Calculated properties

Compound, System, Functional, Remark, Result
SiO₂(101) surface (α-cristobalite) bearing 4.9 OH/nm² as single silanols, "reaction O-SiMe3* + BCl3 → O-BCl2* + SiMe3Cl (inhibitor's displacement; following O-H* + SiMe3(NMe2) → O-SiMe3* + HNMe2; the grafted Si is bonded to one O of the surface), 1.63 nm² cell", rev-vdW-DF2//r²SCAN+rVV10, not checked against measurements, "activation energy from the adsorbed state 1.81 eV; apparent activation energy (TS relative to the separated reactants) 1.25 eV; reverse barrier from the adsorbed products 2.03 eV; max(Ej − Ei) over all states i and later states j of the reaction path, including the desorbed state 1.81 eV"
(100) surface of Si₀.₅Ge₀.₅ in the 2×1 reconstruction with one F at each end of every dimer, "etch step (*Ge)(*Si)SiF2 + HF(g) → (*Ge)SiF3 + *SiH (HF breaking the Si-Si back bond; once the site has reacted with 1 F2), at the Si that starts bonded to F at 1.59, F at 1.59, Si at 2.34 and Ge at 2.38 Å, whose 2.34 Å bond breaks, 1.22 nm² cell", r²SCAN+rVV10, this method missed its lab check on barriers; one random arrangement of the alloy, activation energy from the adsorbed state 1.46 eV; E(TS) − E(separated reactants) 0.93 eV; reverse activation energy 2.24 eV
"hydroxylated HfO₂ (monoclinic) (1̄11), 2.3 terminal + 2.3 bridging OH/nm^2", "reaction O-H* + (O)2Hf(NMe2)2* → (O)3Hf(NMe2)* + HNMe2 (later ligand exchange; following O-H* + Hf(NMe2)4 → O-Hf(NMe2)3* + HNMe2 and then O-H* + O-Hf(NMe2)3* → (O)2Hf(NMe2)2* + HNMe2; the grafted Hf is bonded to four O of the surface), 1.31 nm² cell", RPBE//r²SCAN+rVV10, r2SCAN+rVV10 missed its lab check on barriers; may be largely strain, "Ea from the start of the path 0.82 eV; reverse barrier from the adsorbed products 0.54 eV; max(Ej − Ei) over all states i and later states j of the reaction path, including the desorbed state 1.29 eV"
bare α-Al2O3(0001), "reaction CCTBA → CO* + C11H10Co2O5* (dissociative adsorption), 1.37 nm² cell", ωB97M-V//r²SCAN+rVV10, r2SCAN+rVV10 missed its lab check on barriers; a lower path may exist; a more strongly bound state lies off this path; its electronic state is in doubt, activation energy from the adsorbed state 1.64 eV; effective energy barrier (largest climb from any state to any later state on the path) 1.64 eV
clean TiN (100) facet, "reaction MoCl5 → MoCl4* + Cl* at a full inhibitor layer of butylphosphonic acid (bound by BuPO3H2 → PC4H10O3* + ½ H2; 5.6 per nm²), less one molecule per cell,, 1.78 nm² cell", optB88-vdW//r²SCAN+rVV10, "not checked against measurements; an unconfirmed saddle; the adsorbed precursor is ionized, so this holds only at about one per cell", activation barrier from the adsorbed state 0.75 eV
"Ge(100)-(2×1), with one H on each dimer atom", "etch step (*Ge)2(*GeH)GeH + HBr(g) → (*Ge)2(*GeH)GeBr + H2(g) (HBr replacing H), 1.28 nm² cell", r²SCAN+rVV10, this method missed its lab check on barriers; a lower path may exist, "activation energy from the adsorbed state 1.06 eV; E(TS) − E(separated reactants) 0.85 eV; reverse barrier from the adsorbed products 1.78 eV; max(E_later − E_earlier) over all pairs of states on the reaction pathway, desorption included 1.06 eV"
"NH₂/NH-terminated β-Si₃N₄(101̄0) (4.5 NH₂ nm⁻², 4.5 NH nm⁻²)", "reaction N-H* + SiMe3(NMe2) → N-SiMe3* + HNMe2 (first ligand exchange), 1.32 nm² cell", HSE06-D3(BJ)//r²SCAN+rVV10, r2SCAN+rVV10 missed its lab check on barriers, "activation energy from the adsorbed state 1.89 eV; apparent activation energy (TS relative to the separated reactants) 1.09 eV; reverse barrier from the adsorbed products 1.74 eV; max(Ej − Ei) over all states i and later states j of the reaction path, including the desorbed state 1.89 eV"
"H/Si(001)-(2×1), H-covered everywhere but the reaction site", "reaction SiHCl* → Si* + HCl(g) (elimination from an adsorbed fragment; the group's Cl leaves with one of its own H atoms) bridging neighbouring atoms of two dimers in one row (Si and Si), 2.36 nm² cell", ωB97M-V//r²SCAN+rVV10, not checked against measurements; the reference surface relaxed to a lower form, activation barrier 2.91 eV; reverse barrier from the adsorbed products 0.73 eV
pristine Ru(0001), "reaction C6H9* + H2O → hexyne + OH* at a full inhibitor layer of 3-hexyne (bound by hexyne → C6H9* + ½ H2; 3.2 per nm²), 1.57 nm² cell", rev-vdW-DF2//r²SCAN+rVV10, r2SCAN+rVV10 missed its lab check on layers' densities and losses; a higher saddle may lie on the way, activation barrier from the adsorbed state 0.86 eV; apparent barrier (transition state vs. separated reactants) 0.64 eV
amorphous SiOCN network in which 11% of the atoms are hydrogen (simulation cell Si₄₀O₄₀N₁₈C₁₀H₁₄), "reaction Si-C + H2O → Si-OH + H-C of one molecule with one Si-C bond, at the bond with the lowest transition state found", r²SCAN on r²SCAN+rVV10 geometries, "barely checked against measurements; the glass is a bond-switching model; probably about 0.2 eV too low, to judge by coupled cluster on molecules", activation barrier ΔE‡ referenced to the molecule's most stable precursor state at the bond 1.08 eV
pristine Nb(110) surface, "etch step SF6(g) → 5 F (each on 3 Nb) + SF (on 3 Nb) (SF6 breaking its S-F bond), 1.23 nm² cell", r²SCAN+rVV10, not checked against measurements, activation energy from the adsorbed state 0.03 eV; energy of the transition state relative to the isolated reactants -0.20 eV; reverse activation energy 15.86 eV; overall activation barrier (maximum energy increase from any state to a subsequent one) 0.03 eV
amorphous Ta₂O₅ with 4.7 OH per 100 Å² of surface, "reaction C4H12NOSi* + H2O → C4H13NOSi + OH* at a full inhibitor layer of bis(dimethylamino)dimethylsilane (bound by SiMe2(NMe2)2 + H* → SiC4H12N* + C2H7N; 3.1 per nm²), 1.27 nm² cell", HSE06-D3(BJ)//r²SCAN+rVV10, r2SCAN+rVV10 missed its lab check on layers' densities and losses; a lower path may exist; one patch of a glass that a learned potential made; the products lie above the transition state; the slab has a lower form, activation barrier from the adsorbed state 0.76 eV; apparent barrier (transition state vs. separated reactants) 0.11 eV
"GaAs (001) (clean, c(4x4) beta reconstruction)", "reaction 2 As (top layer) → As2(g) + a dimer vacancy (desorption of a group V dimer) at the two atoms of one dimer (bare As and bare As), the dimer is the middle one of its block, 1.28 nm² cell", rev-vdW-DF2//r²SCAN+rVV10, not checked against measurements; for the first to leave a perfect terrace; no saddle was found, activation barrier 4.27 eV
pristine W(110), "reaction Si(nBu)(OH)3 → C4H11O3Si* + H* (by C-H scission; Si(nBu)(OH)3 = butyltrihydroxysilane), 1.13 nm² cell", RPBE//r²SCAN+rVV10, r2SCAN+rVV10 missed its lab check on barriers; crowded by its periodic images; the adsorbed molecule has a nearly broken bond, activation barrier from the adsorbed state 0.86 eV
otherwise H-covered 4H-SiC(11-20), "reaction C2H5* → H* + C2H4(g) (β-hydride elimination; the group's β H atom goes to the Si atom that bore the alkyl) at two bonded surface atoms (Si-C2H5 and C-H), 1.07 nm² cell", r²SCAN+rVV10, not checked against measurements, activation barrier 4.61 eV; reverse barrier from the adsorbed products 3.28 eV
F-terminated β-Ga₂O₃(010) (11.6 F/nm²), "ligand transfer F* + AlCl(CH3)2 → Cl* + AlF(CH3)2, which hands Cl to a top Ga atom (originally bonded to 3 F and 2 O; already with 2 Cl in place of as many F), 1.37 nm² cell", rev-vdW-DF2//r²SCAN+rVV10, "r2SCAN+rVV10 missed its lab check on barriers; a higher saddle may lie on the way; the surface is metastable, as it has a lower form", activation energy from the adsorbed state 0.75 eV; energy of the transition state relative to the isolated reactants -1.14 eV
porous carbon-doped oxide (SiCOH) with a methyl-to-silicon ratio of 2:3 (Si₂₇C₁₈O₄₅H₅₄ supercell), "reaction Si-CH3 + H2 → Si-H + CH4 of one molecule with one Si-CH3 bond, at the bond with the lowest transition state found", r²SCAN on r²SCAN+rVV10 geometries, "barely checked against measurements; the glass is a bond-switching model; probably about 0.2 eV too low, to judge by coupled cluster on molecules", activation barrier ΔE‡ referenced to the molecule's most stable precursor state at the bond 2.97 eV
pristine Mo(110), "reaction Hf(OiPr)4 → C12H27HfO4* + H* (by C-H scission; Hf(OiPr)4 = tetraisopropoxohafnium), 1.54 nm² cell", rev-vdW-DF2//r²SCAN+rVV10, r2SCAN+rVV10 missed its lab check on barriers, activation barrier from the adsorbed state 0.60 eV; apparent barrier (transition state vs. separated reactants) -2.56 eV
clean monoclinic ZrO₂(1̄11), "reaction HfCl4 → HfCl3* + Cl* (dissociative adsorption), 1.33 nm² cell", HSE06-D3(BJ)//r²SCAN+rVV10, r2SCAN+rVV10 missed its lab check on barriers; a lower path may exist, activation energy from the adsorbed state 0.80 eV; apparent activation energy (TS relative to the separated reactants) -2.91 eV; reverse activation energy 0.51 eV
"Mo native oxide, modeled as a-MoO₃ with 4.1 OH/nm²", "reaction O-H* + Ru(tmm)(CO)3 → O-Ru(CO)3(tmm·H)* (Ru(tmm)(CO)3 = tricarbonyl(trimethylenemethane)ruthenium), 1.46 nm² cell", rev-vdW-DF2//r²SCAN+rVV10, r2SCAN+rVV10 missed its lab check on barriers; one patch of a glass that a learned potential made, activation barrier from the adsorbed state 0.84 eV; apparent barrier (transition state vs. separated reactants) 0.18 eV
amorphous InGaZnO₄ with 6.9 OH per 100 Å² of surface, "reaction HfCl4 → HfCl3* + Cl*, 1.16 nm² cell", ωB97M-V//r²SCAN+rVV10, r2SCAN+rVV10 missed its lab check on barriers; a lower path may exist; an unconfirmed saddle; includes a rearrangement of the surface; one patch of a glass that a learned potential made; other bonds change too; the adsorbed molecule has a nearly broken bond; the slab has a lower form, activation barrier from the adsorbed state 1.50 eV